Computed values

Crystal, Symmetry, Case, Functional, Largest lasting moment of a d shell in the paramagnet [μB], Largest instantaneous moment of a d shell [μB], Mass enhancement of the quasiparticles
intermetallic Ta₄Mo(0001) surface, "R3̄m, no. 166", 9.4 Å thick film, PBEsol+DMFT, 0.015, 1.758, 1.013